Computed values

1. rhombohedral ZnCu₂AuY₄ (R3̄m), (101̄0) surface plane, 7.1 Å film: HSE06 (remark: doubtful: it includes the strain energy of another functional's geometry) E_surf 1.23 J m⁻²
2. monoclinic ZrHfS₄ (C2/c): rev-vdW-DF2 onset of the high-absorption region (α ≥ 10/μm) 1.758 eV, R(589 nm) 43.53 %, refractive index at 589 nm 4.222, optical constant k at λ = 589 nm 1.624, refractive index at 193 nm 2.083, optical constant k at λ = 193 nm 2.147
3. L12 Al₃U, (1 1 1) surface plane, 4.9 Å film: LDA (VWN) (remark: not the ground state) density of states within about 0.2 eV of the Fermi energy 1.857 states/eV per atom, spin polarisation near the Fermi level 47.48 %, largest on-site spin moment 1.992 μ_B
4. tetragonal ZrTi₂HfO₈ (I4̄): PBEsol computed E_gap 3.16 eV
5. cubic W (Im3̄m), rhenium at a substitutional site, 1 in 32: r²SCAN substitutional energy 0.15 eV
6. ScInS3, sheet: HSE06 computed maximum gap around the Fermi energy 3.015 eV, computed E_LUMO − E_HOMO 3.015 eV
7. tetragonal RhLaAsO (P4/nmm), antimony substituting for arsenic, 1 in 8: r²SCAN lattice parameter a 4.133 Å, unit-cell parameter c 8.658 Å, average distance from the impurity site to the 4 nearest atoms 2.586 Å, per-atom volume change ΔV/V0 1.385 %
8. LiNbO3-type TiZnO₃, tungsten substituting for titanium, 1 in 8: r²SCAN-L cell spin magnetic moment 2 μ_B, largest on-site spin moment 1.120 μ_B
9. monoclinic Sn₂BaCs₂Te₄ (C2/m), neutral tin-on-tellurium antisite defect (7-fold site), 27-atom cell, from the pure elements: r²SCAN+D3(BJ)-ATM E_f 2.85 eV
10. La6AlBi (P4/mmm): r²SCAN density of states within about 0.4 eV of the Fermi energy 1.179 states/eV per atom
11. trigonal In₃AgRh₂La₃ (P31m), neutral lanthanum-site vacancy, 27-atom cell, from the pure elements: HSE06 (remark: doubtful: it includes the strain energy of another functional's geometry) E_f 3.03 eV
12. orthorhombic Ta₈Ca₈SO₂₇ (Pmm2): r²SCAN computed maximum gap around the Fermi energy 2.214 eV, computed E_LUMO − E_HOMO 2.214 eV